Crystal; Symmetry; Case; Theory; Remark; Result
MnSnIn4S8; R3m; -; PBEsol; not the ground state; "electronic DOS in a window of about ±0.4 eV centered on the Fermi energy 0.315 states/eV per atom; spin polarization near E_F -53.29 %; maximum local spin moment 1.488 μB"
BaSrPdAl; R3m; Al-site In, 1-in-7 replacement; PBEsol; -; electronic DOS in a window of about ±0.4 eV centered on the Fermi energy 0.889 states/eV per atom
HfTi4Se8Te2; P-3m1; Ti-site Al (site 1 of 2), 1-in-12 replacement; BEEF-vdW; -; electronic DOS in a window of about ±0.4 eV centered on the Fermi energy 0.399 states/eV per atom
D019 Mn3Sn; -; Sn-site Li, 1-in-6 replacement; HSE06; doubtful: the cell may not be fully relaxed; "electronic DOS in a window of about ±0.4 eV centered on the Fermi energy 0.488 states/eV per atom; spin polarization near E_F -54.28 %; total spin moment per cell 71.94 μB; maximum local spin moment 4.106 μB"
InSb2Se4; C2/m; -; rev-vdW-DF2; -; electronic DOS in a window of about ±0.4 eV centered on the Fermi energy 0.379 states/eV per atom
Ba2Ga7Sn; P-4m2; neutral Ba vacancy, 30-atom simulation cell; HSE06; doubtful; electronic DOS in a window of about ±0.4 eV centered on the Fermi energy 0.280 states/eV per atom
Au5Ag7; Pmm2; neutral Ag vacancy (site 4 of 5), 36-atom simulation cell; LDA; -; electronic DOS in a window of about ±0.4 eV centered on the Fermi energy 0.276 states/eV per atom
La2Ir4AsP3; P-4m2; neutral Ir vacancy (site 3 of 3), 30-atom simulation cell; r2SCAN+D3(BJ)-ATM; -; electronic DOS in a window of about ±0.4 eV centered on the Fermi energy 0.446 states/eV per atom
Ta2Ru3Co3; P-4m2; -; mTASK; -; electronic DOS in a window of about ±0.4 eV centered on the Fermi energy 0.968 states/eV per atom
PtCoNi2Si2; P4mm; -; r2SCAN; -; "electronic DOS in a window of about ±0.4 eV centered on the Fermi energy 0.653 states/eV per atom; Hill-averaged shear modulus G_H 74.13 GPa; polycrystalline Young's modulus (Hill) 200.4 GPa; elastic stiffness constant C11 274.8 GPa; elastic stiffness constant C12 200.7 GPa; elastic stiffness constant C13 174.3 GPa"
VNi2Al3; P4/mmm; -; HSE06; -; electronic DOS in a window of about ±0.4 eV centered on the Fermi energy 0.295 states/eV per atom
CuHf2Bi3; P-4m2; Cu-site Hg, 1-in-4 replacement; PBEsol; -; electronic DOS in a window of about ±0.4 eV centered on the Fermi energy 0.570 states/eV per atom
HfZr2TiN4; I-4m2; neutral Zr antisite on the Ti site, 32-atom simulation cell; r2SCAN; -; electronic DOS in a window of about ±0.4 eV centered on the Fermi energy 0.364 states/eV per atom
La8Ir3Te4Se; R-3m; neutral La interstitial, 32-atom simulation cell; r2SCAN; -; electronic DOS in a window of about ±0.4 eV centered on the Fermi energy 0.693 states/eV per atom
KBaTa2O6; Fm-3m; neutral Ta vacancy, 30-atom simulation cell; SG4; -; electronic DOS in a window of about ±0.4 eV centered on the Fermi energy 0.486 states/eV per atom
CrRh6Sn; P4/mmm; Sn-site Pb, 1-in-4 replacement; PBEsol; -; "electronic DOS in a window of about ±0.4 eV centered on the Fermi energy 0.873 states/eV per atom; spin polarization near E_F 12.60 %; total spin moment per cell 2.136 μB; maximum local spin moment 0.974 μB"